[HSE06] BaGa2InZn (F222): calculated bandgap energy = 0.00 eV
[HSE06] AlGaN2 (R3m), +2% (0001) biaxial strain, out-of-plane dimension fixed: calculated bandgap energy = 3.74 eV
[HSE06] LaS2Tl (R3m): calculated bandgap energy = 2.62 eV
[r²SCAN] Mg2Cd2HgTe5 (Imm2), +1.6% biaxial strain in the (100) plane, other dimensions held: calculated bandgap energy = 1.30 eV
[DD-RSH-CAM] KLiS2Sn (C2/m), at a pressure of 3 GPa: calculated bandgap energy = 3.14 eV
[DD-r2SCANH] SrClBr (P4/nmm): calculated bandgap energy = 6.99 eV
[HSE06] BaGa2Ge2 (I4/mmm), constrained to the BaSn2Ge2 lattice: calculated bandgap energy = 0.00 eV
[HSE06] potassium metagallate (Pna21): calculated bandgap energy = 4.87 eV
[HISS] K3SSc3Se2Te3 (Cm): calculated bandgap energy = 1.98 eV
[B3PW91] Be3HgS2Se2 (Fmm2): calculated bandgap energy = 3.17 eV
[r2SCAN+SOC] iron monosilicide (Pm-3m): calculated bandgap energy = 0.00 eV [observed: FeSi (phase not stated): band gap 0.05 eV (100 to 170 K, transport gap from intrinsic conductivity, intrinsic conductivity Arrhenius fit)]
[HISS] NiPt (Pm-3m), constrained to the NiAl lattice: calculated bandgap energy = 0.00 eV [observed: unstrained Pt0.5Ni0.5 (alloy, disordered fcc, Fm-3m): band gap 0 eV (a metal, no gap)]
[PBEsol] GeMgNP (I212121): calculated bandgap energy = 0.33 eV
[DD-RSH-CAM] Rb4S4SeTe (Cm): calculated bandgap energy = 2.91 eV
[LDA] Al3In2P5 (I-4m2): calculated bandgap energy = 1.42 eV
[vdW-DF2] Hf4N4At3Br (Fmm2): calculated bandgap energy = 1.31 eV
[HSE06] BaFe2C2 (I4/mmm), +3% biaxial strain in the (001) plane: calculated bandgap energy = 0.00 eV
[MS-PBEl] TaVMoP3 (Cm): calculated bandgap energy = 0.00 eV
[Hartree-Fock] Hg4S5Zn (I-4m2): calculated bandgap energy = 6.72 eV
[HISS] CoNi3Sc6Zn2 (I4mm): calculated bandgap energy = 0.00 eV
[HSE06] silica (I-4): calculated bandgap energy = 7.48 eV [observed: SiO2 (amorphous, fused silica): band gap 9.0 eV (298 K)]
[mBEEF] C2N3Nb4Ta (P-6m2): calculated bandgap energy = 0.00 eV
[r2SCAN+D3(BJ)-ATM] scheelite-type lutetium arsenate, constrained to the LuVO4 lattice: calculated bandgap energy = 4.58 eV
[HSE06] Sr2Se3 (I41md), at 1 GPa: calculated bandgap energy = 1.25 eV